First-principles data

| crystal | space group | system | functional | remark | result |
|---|---|---|---|---|---|
| Y3Sc3FeSbP | Pm | - | LAK | - | volume 24 A^3/atom |
| Mg₂ZnO₃ (magnesium zinc oxide) | I4/mmm, #139 | (001) facet, film thickness 19.0 Å | LDA | - | EA 2.6 eV |
| LuYO3 | P3m1 | (11-20) surface, 5.4 Å film | GGA-PBEsol | - | surface energy γ 1.7 J m⁻² |
| ordered InSe₀.₇₅S₀.₂₅ | Cm, #8 | ultrathin sheet, 1 layer thick | HSE06@PBE | doubtful | E_vac − E_VBM 6.5 eV |